Calculated properties

Q: What does r2SCAN meta-GGA give for an O atom (bonded to 1 In and 2 Ga at 1.88 to 2.10 Å) in amorphous InGaZnO₄ quenched at 3 K/ps (quenched sample no. 5, free of defects) (remark: such values missed their lab check; a learned potential made the glass)?
A: The quadrupole coupling C_Q of ¹⁷O is 5.97 MHz and the field-gradient asymmetry η is 0.37.